Calculated properties

formula; symmetry; case; theory; remark; result
single Ta_ad on bare, dimerized Si(100) (buckled, p(2×2)); -; no chemical reaction with the support; PBEsol; "the same calculation in r2SCAN+rVV10 missed its lab check; may include a change of the surface itself"; atomic binding energy to the surface, referenced to the atom in vacuum (positive if bound) 7.57 eV
α-alumina; R3̄c; N(O)-N(O) complex, charge +2, spin 1, about C1 symmetry, nucleus: N with 1 N at 1.28 Å and 3 Al at 1.94 to 2.25 Å, part of the defect and with the most spin; HSE06; -; "smallest-magnitude principal value of the ¹⁴N hyperfine tensor -12.3 MHz; principal component of A(¹⁴N) with the second-largest magnitude 12.8 MHz; ¹⁴N hyperfine A-tensor eigenvalue with the largest absolute value 30.1 MHz; core polarisation term of the ¹⁴N isotropic HFCC -21.6 MHz"
SiO2 on Si0.75Ge0.25(110) strained to Si; -; "Si atom (bonded to 4 Si at 2.34 to 2.35 Å; 2.6 Å from the defect's centre; 6.5 Å into the Si0.75Ge0.25 from the interface) at interstitial H (charge -1; 8.5 Å into the Si0.75Ge0.25 from the interface) in a stack"; HSE06 ΔSCF; "atoms' shifts narrowly missed their lab check; one small model of the interface; the frozen core made Si's shifts 12% too large in test molecules"; Si 2p core-level shift (CLS) referenced to the same atom in the defect-free cell -0.58 eV
monoclinic ZrO2; P21/c; interstitial Pt; G0W0@r2SCAN + r2SCAN relaxation energies; "a lower state may be missing; spin-orbit coupling matters here, and is left out; less sure for a partly filled d or f shell; an unsure finite-size correction; the host's gap may be too narrow; not converged with the cell's size; not checked against measurements"; trap level Et − Ev (3+/2+) 0.48 eV
the gas-phase dissociative ionization e⁻ + YCl2(SH) → YCl2 + SH⁺ + 2 e⁻; -; -; ωB97M-V//ωB97X-D3(BJ); not checked against measurements; thermochemical threshold at 0 K 14.45 eV
nickel disilicide; Fm3̄m; freestanding 1.24-nm-thick (111)-oriented thin film, atomic layers: 12, termination: Si on Ni (both surfaces), as-cut outer layer spacing: 0.78 Å, adsorbate: O (ordered, top surface), coverage: 8 atoms/nm², temperature: 300 K, current direction: [101̄]; RPBE on rescaled r2SCAN geometries; not checked against measurements; "ballistic electrical conductance per unit width with a rigid -0.2 eV shift of the Fermi level 4.99 G₀/nm; ballistic electrical conductance per unit width with a rigid -0.1 eV shift of the Fermi level 6.35 G₀/nm; ballistic electrical conductance per unit width with a rigid +0.1 eV shift of the Fermi level 7.62 G₀/nm; ballistic electrical conductance per unit width with a rigid +0.2 eV shift of the Fermi level 7.29 G₀/nm"
4H-silicon carbide; P6₃mc; Tiᵢ, total spin moment of 2 μB in the +2 charge state and 3 μB in the +1 charge state; r2SCAN; such energies were too low in their lab check; "photon energy of vertical emission on electron capture at charge +2, if radiative 0.80 eV; vertical photoionisation energy for electron release from charge state +1 1.46 eV; photon energy of vertical emission on hole capture at charge +1, if radiative 1.14 eV; vertical photoionisation energy for hole release from charge state +2 1.80 eV"
gas-phase reaction ZnH(NEt2) → Zn + HNEt2; -; -; PBE0-D3(BJ); not checked against measurements; "enthalpy change of the reaction at 298 K 2.5 kJ mol⁻¹; reaction entropy ΔSr (298 K, 1 bar) 117 J/(mol K)"
zinc-blende SiGe; -; V(Si)-C(Si) complex, an ordered alloy, charge -1, spin 1/2, about Cs symmetry, nucleus: Si with 4 Ge at 2.39 to 2.45 Å, 2.42 Å from the atom with the most spin, mean of 2 alike; PBEsol on HSE06 geometries; "the ground state is unsure; may be spin-contaminated"; spin density integrated over the atom's Voronoi cell 0.021 electrons
gas-phase formation of IrH(CO)₃ and AlH₂Cl from IrCl(CO)₃ and AlH₃ via ligand exchange; -; -; PBE0-D3(BJ)//ωB97X-D3(BJ); not checked against measurements; ΔH of reaction at 298 K -95.6 kJ mol⁻¹
aqueous peracetic acid oxidation of the Ge-Si bond in a Ge(OSiH₃)(SiH₃)₂-SiH₃ cluster representing SiGe with a native oxide layer; -; stepwise oxidative pathway, 1 M etchant, 3 added explicit waters; ωB97M-V/SMD//B3LYP-D4; this method missed its lab check; "electronic energy ΔE of the prereaction complex referenced to the free reactants -41.9 kJ mol⁻¹; electronic energy change from the isolated reactants to the first TS (silicon–oxygen bond formation and hydrogen transfer) 14.2 kJ mol⁻¹; electronic energy of the intermediate relative to the separated reactants (with the bond whole) 6.0 kJ/mol; electronic energy of the second transition state relative to the separated reactants (Ge-O forms, Ge-Si breaks, O-O breaks and H transfer) 22.5 kJ/mol; Eel(product complex) − Eel(separated reactants) -500.9 kJ mol⁻¹"
an isolated pair of neutral Ge and Re atoms; -; lowest electronic state found, spin-unrestricted; scalar-relativistic Hartree-Fock; unlike r2SCAN's; net unpaired electron count at an internuclear distance of 1.5 Å 5